First-principles data

According to r²SCAN+rVV10, non-crystalline zinc indium tungsten oxide (In/(Zn+In+W) = 0.17, W/(Zn+In+W) = 0.14) (remark: a learned potential made the glass) has a density of 6.339 g/cm3, a Young's modulus E of 87.1 GPa, an avg. CN of cations of 4.73, an avg. bond length of 2.004 Å and a formation energy of -1.77 eV/atom.
At the r²SCAN+rVV10 level, amorphous In40Mg30Sn30 oxide (remark: a learned potential made the glass) shows a density of 5.959 g/cm3, a Young's modulus E of 124 GPa, an avg. CN of cations of 5.47, an avg. bond length of 2.100 Å and a formation energy of -2.05 eV/atom.